Calculations on ZrV4N5 (R-3m) (on the lattice of ZrTi4N5) with DFT-r2SCAN yield a calculated energy gap of 0.00 eV.